DFT results

We ran PBEsol ΔSCF on r2SCAN+rVV10 geometries on a surface Si atom (bonded to 3 Si, and to F of the adsorbate; 2.0 Å below the adsorbate-free surface's top heavy atom) beside reacted HfF4 (turned into ClF4Hf (with Cl from the slab, on Si)) on Si(100)-(2×1), with one Cl on each dimer atom (coverage 0.85 per nm²) (remark: its lab check passed, but had no case like this; other products may be lower) and found that its Si 2p3/2 XPS binding energy referred to the vacuum level of the surface before adsorption and calibrated to a single measured peak is 106.16 eV and its Si 2p3/2 binding energy shift relative to the substrate peak is 1.16 eV. We ran r2SCAN ΔSCF on r2SCAN+rVV10 geometries on a surface Si atom (bonded to 3 O, and to O of the adsorbate; 1.3 Å below the adsorbate-free surface's top heavy atom) beside reacted acetone (inserted into a surface Si-O bond) on amorphous SiO2 bearing 4.1 OH groups per square nanometer (coverage 0.69 per nm²) (remark: its lab check passed, but had no case like this; one small patch, and a learned potential made the glass; the surface is metastable, as it has a lower form; other products may be lower) and found that its Si 2p3/2 XPS binding energy referred to the vacuum level of the surface before adsorption and calibrated to a single measured peak is 109.01 eV, its Si 2p3/2 binding energy shift relative to the substrate peak is 0.15 eV, its initial-state component of the Si 2p3/2 binding energy shift with respect to the substrate line is 0.00 eV and its Si 2p3/2 final-state shift vs. the substrate line is 0.15 eV. We ran RPBE ΔSCF on r2SCAN+rVV10 geometries on a surface Si atom (bonded to 4 Ni and Si, and to W of the adsorbate; 0.2 Å above the adsorbate-free surface's top heavy atom) beside reacted WOCl4 (split into Cl3OW (on Ni and Si) and Cl (on Si)) on pristine (010) facet of Pnma NiSi (smallest lattice constant b) (coverage 0.89 per nm²) (remark: its lab check passed, but had no case like this; the thin slab distorts; the surface is metastable, as it has a lower form; other products may be lower) and found that its Fermi-referenced Si 2p3/2 XPS binding energy calibrated to a single measured peak is 98.89 eV and its Si 2p3/2 binding energy shift relative to the substrate peak is -0.79 eV.